Compound & Space group & System & Method & Result \\
\hline
MnNi$_6$Mg & P$\bar{6}$m2 & - & PBEsol+DMFT & largest paramagnetic-state d-shell local moment at long times 3.442 Bohr magnetons; largest unscreened (instantaneous) d-shell local moment 3.624 Bohr magnetons \\
Ca$_2$Cr$_2$O$_5$ & P4/mmm & lattice fixed to that of Ca$_2$Ti$_2$O$_5$ & PBEsol+DMFT & largest paramagnetic-state d-shell local moment at long times 2.843 Bohr magnetons; largest unscreened (instantaneous) d-shell local moment 2.997 Bohr magnetons \\
TiVB6 & Cm & - & PBEsol+DMFT & largest paramagnetic-state d-shell local moment at long times 0.081 Bohr magnetons; largest unscreened (instantaneous) d-shell local moment 1.748 Bohr magnetons; mass enhancement m*/m 1.104 \\
PtCo3Ga4 & R3 & - & PBEsol+DMFT & largest paramagnetic-state d-shell local moment at long times 0.398 Bohr magnetons; largest unscreened (instantaneous) d-shell local moment 1.434 Bohr magnetons; mass enhancement m*/m 1.653 \\